- ferroelectric orthorhombic hafnium oxide, (Sr$_{Hf}$–Mg$_{Hf}$) defect complex: HSE (remark: the host may rearrange around Mg_Hf–Sr_Hf(0); the host may rearrange around Mg_Hf(+1); the host may rearrange around Sr_Hf(+2)) E$_{bind}$ (Fermi level at the host's own trapped hole's level, > 0 is attractive) 0.73 eV
- silicon, (Cu$_{i}$–Ga$_{Si}$) defect complex: HSE E$_{bind}$ (Ga$_{Si}$ (q = -1) + Cu$_{i}$ (q = +1) → (Ga$_{Si}$-Cu$_{i}$) (q = 0), > 0 is attractive) 0.57 eV
- α-alumina (R$\bar{3}$c), (H$_{i}$–C$_{Al}$) defect complex: HSE (remark: the host may rearrange around C_Al–H_i(-3); the host may rearrange around C_Al(-2)) E$_{bind}$ (C$_{Al}$ (q = -2) + H$_{i}$ (q = -1) → (C$_{Al}$-H$_{i}$) (q = -3), > 0 is attractive) 3.42 eV
- HZO (Pc), (Mg$_{Hf}$–F$_{O}$) defect complex, an ordered alloy: PBE0 E$_{bind}$ (F$_{O}$ (q = +1) + Mg$_{Hf}$ (q = -2) → (F$_{O}$-Mg$_{Hf}$) (q = -1), > 0 is attractive) 0.86 eV